Ga2Al2B3N7 (Imm2) | HSE06 | theoretical bandgap energy: 3.76 eV
Y2FeO4 (I4/mmm), 6 GPa | WC | density of electronic states g(E) within roughly 0.2 eV on either side of the Fermi level: 0.277 states/eV per atom | near-E_F spin polarization: -58.84 % | maximum spin magnetic moment on a single atom: 2.299 Bohr magnetons
CaPb4Te5 (I4/m) | HSE06 | V/N: 34.3 Å³ per atom
molybdenum ditelluride (MoTe2), 2D slab, biaxial in-plane strain ε = +0.8% | AM05 | WF: 4.44 eV
LaY2O4I (P4/mmm) | BEEF-vdW | bulk modulus B: 58 GPa
Fe2Te (C2/m) | HSE06 | maximum spin magnetic moment on a single atom: 3.008 Bohr magnetons
Ti5W4Ir (P4/mmm) | r2SCAN | ΔE_f: -0.15 eV/atom
Sc2Te2Se (Immm) | r2SCAN | ΔE_f: -1.58 eV/atom
L12 TiCo3 | PBEsol | avg. Fermi velocity v_F: 2.409 10⁵ m/s | maximum spin magnetic moment on a single atom: 1.109 Bohr magnetons
VSn2Se6 (C2/m), +3% uniaxial strain along [010], other dimensions held | HSE06+D3(BJ) | theoretical bandgap energy: 0.00 eV
Ni2GeSe4 (Fd-3m) | HSE06 (remark: doubtful: the run may have ended in a false, metastable or unconverged electronic or spin state) | theoretical bandgap energy: 0.00 eV
B3N2As (R32), (0001) biaxial strain, ε = -0.75% | r²SCAN+rVV10 | strain component in the direction normal to (0001): 0.372 %
CuCd2ScTe4 (C2) | PBEsol | total energy with respect to the I-42m-ordered phase: -1.463 meV per atom
Mn2PtNi6 (C2/m) | MS1 | density of electronic states g(E) within roughly 0.2 eV on either side of the Fermi level: 0.611 states/eV per atom | near-E_F spin polarization: -48.21 % | maximum spin magnetic moment on a single atom: 3.689 Bohr magnetons
ZrNbVN3 (Imm2), (001) biaxial strain, ε = -2.4% | PBEsol | V/N: 10.1 Å³ per atom
Ga3AlN3As (Pm), lattice fixed to that of Ga3AlN3P | r2SCAN | ⟨d_NN⟩: 1.990 Å | mean distance d_avg of the 4 nearest atoms from the As site: 2.283 Å